According to r2SCAN+U, NiNa₂Cl₄ [Cmmm] has a crystal density of 2.51 g cm⁻³ and a formation energy with respect to competing phases of 17 meV atom⁻¹.